[LDA] V₂MoSn [Ama2, no. 40] (remark: doubtful: it includes the strain energy of another functional's geometry): enthalpy of formation = -0.12 eV per atom
[HSE06] Hf5WZn2 [I4/mmm]: enthalpy of formation = 0.00 eV per atom
[MACE-MPA-0 (machine-learned potential)] Mg₂Cd₃S₂Te₃ [R3m, no. 160]: enthalpy of formation = -0.71 eV per atom
[r²SCAN] AlPSSe₃ [P1, no. 1]: enthalpy of formation = -0.54 eV per atom